We ran rev-vdW-DF2 on the band of the O-H stretch of OH bonded to Si (mixed with the O-H stretch of weakly hydrogen-bonded OH bonded to Si; the lower in wavenumber of 2 such; one mode per cell) at the reacting site before the step La-O-H* + HfCl4 → La-O-HfCl3* + HCl (earlier: LaCp3 binds at O-H and loses Cp as CpH, then H2O replaces the grafted group's Cp with OH, releasing CpH (twice)) on α-cristobalite SiO2(101) with a single-silanol density of 4.9 nm⁻² (1.6 nm² surface cell) (remark: not checked against measurements; other bonds also changed, which the equation doesn't show) and found that its infrared intensity (per cell, field normal to the surface) is 2.8 km/mol.
We ran PBEsol on the band of the scissor of NH2 bonded to Si (2 modes per cell) at the reacting site after the step N-H* + SiPh(OMe)3 → N-SiPh(OMe)2* + MeOH on β-Si3N4(0001) (NH2: 6.0 nm⁻², NH: 6.0 nm⁻²) (1.5 nm² surface cell) (remark: not checked against measurements; the product may have lower forms; rough, from few k-points) and found that its infrared intensity (per cell, summed over both in-plane directions) is 11 km/mol.
We ran PBEsol on the band of the Si-H stretch of SiH bonded to two Cl and Ge (one mode per cell) at the reacting site after the step SiHCl3(g) → SiHCl2* + Cl* (at two bonded surface atoms (bare Ge and bare Ge)) on otherwise hydrogen-terminated Si(110) surface (1.3 nm² surface cell) (remark: not checked against measurements; the product may have lower forms) and found that its infrared intensity (per cell, field normal to the surface) is 0.0 km/mol.
We ran rev-vdW-DF2 on the band of the Mo-C stretch of C bonded to Mo and O (the higher in wavenumber of 2 such; one mode per cell) at the reacting site after the step Mo(CO)6 → Mo(CO)5* + CO on (-111) facet of monoclinic HfO2 hydroxylated to 2.3 terminal and 2.3 bridging OH sites per nm² (1.3 nm² surface cell) (remark: not checked against measurements; the product may have lower forms) and found that its infrared intensity (per cell, field normal to the surface) is 6.7 km/mol.
When the band of the symmetric C-H stretch of CH2 bonded to N and Ru (mixed with the symmetric C-H stretch of CH3 bonded to N; one mode per cell) at the reacting site after the step NMe2* → MeN=CH2* + H* (earlier: NMe2 is adsorbed alone) on pristine Ru(0001) (1.0 nm² surface cell) is calculated with r2SCAN+rVV10 (remark: not checked against measurements; the product may have lower forms), the infrared intensity (per cell, field normal to the surface) is 12 km/mol.
When the band of the in-plane vibration of H bonded to three Mo (mixed with the up-and-down vibration of H bonded to three Mo; the higher in wavenumber of 2 such; one mode per cell) at the reacting site before the step F* + H* → HF (earlier: HF dissociates at a bond to H) on pristine Mo(110) (1.1 nm² surface cell) is calculated with PBEsol (remark: not checked against measurements), the infrared intensity (per cell, field normal to the surface) is 0.6 km/mol.
When the band of the Si-O stretch of OH bonded to Si (mixed with the bend of OH bonded to Si; motion of the slab's own bonds; 9 modes per cell) at the reacting site after the step O-H* + HfCl4 → O-HfCl3* + HCl on 4H-SiC(0001) with one Si–OH bond at every outermost Si atom (1.0 nm² surface cell) is calculated with PBEsol (remark: not checked against measurements; an idealized termination; the product may have lower forms), the infrared intensity (per cell, field normal to the surface) is 75 km/mol.
We ran rev-vdW-DF2 on the band of the rock of CH3 bonded to Si (mixed with the bend of OH bonded to two Al; the highest in wavenumber of 3 such; 3 modes per cell) at the reacting site before the step O-SiMe3* + TiCl4 → O-TiCl3* + SiMe3Cl (earlier: SiMe3(NMe2) binds at O-H and loses NMe2 as HNMe2) on hydroxylated α-Al2O3(0001) with a bridging OH density of 15.3 nm⁻² (1.4 nm² surface cell) (remark: not checked against measurements) and found that its infrared intensity (per cell, field normal to the surface) is 36 km/mol.
We ran PBEsol on the band of the scissor of PH2 bonded to Ge (one mode per cell) at the reacting site after the step PH3(g) → PH2* + H* (at the two atoms of one dimer (bare Ge and bare Ge)) on (2×1) reconstruction of clean Ge(001) (2.6 nm² surface cell) (remark: not checked against measurements; the product may have lower forms; rough, from few k-points) and found that its infrared intensity (per cell, summed over both in-plane directions) is 36 km/mol.
We ran PBEsol on the band of the Al-O stretch of O bonded to Al, Ga and Zn (mixed with the skeletal bend at Ga bonded to five O; one mode per cell) at the reacting site before the step O-AlMe(OiPr)* + H2O → O-Al(OH)(OiPr)* + CH4 (earlier: AlMe2(OiPr) monomer binds at O-H and loses Me as CH4) on amorphous InGaZnO4 with a surface OH density of 6.9 nm⁻² (1.2 nm² surface cell) (remark: not checked against measurements; one small patch, and a learned potential made the glass) and found that its infrared intensity (per cell, field normal to the surface) is 95 km/mol.
When the band of the antisymmetric Hf-Cl stretch of Cl bonded to Hf (mixed with the antisymmetric In-O stretch of OH bonded to three In; the lower in wavenumber of 2 such; one mode per cell) at the reacting site after the step O-H* + HfCl4 → O-HfCl3* + HCl on hydroxylated bixbyite In2O3(111), with 3.4 bridging OH per nm² (1.8 nm² cell) is calculated with PBEsol (remark: not checked against measurements; the product may have lower forms; less sure, as it couples to atoms that were held), the infrared intensity (per cell, field normal to the surface) is 0.8 km/mol.